Crystal & System & Functional & Remark & Activation barrier (from the adsorbed state) [eV] & Transition-state energy (relative to the separated reactants) [eV] & Reverse barrier (from the adsorbed products) [eV] & Overall barrier (largest rise from any state to a later one, desorption included) [eV] \\
\hline
H-Si(111) surface with each top Si atom singly terminated & etch step (*Si)SiHCl2 + HCl(g) → *SiH + SiHCl3(g) (HCl breaking the last Si-Si back bond), computational cell spanning 1.15 nm² in the surface plane & HSE06-D3(BJ)//r2SCAN+rVV10 & r2SCAN+rVV10 missed its lab check on barriers & 1.66 & 1.42 & 2.14 & 1.66 \\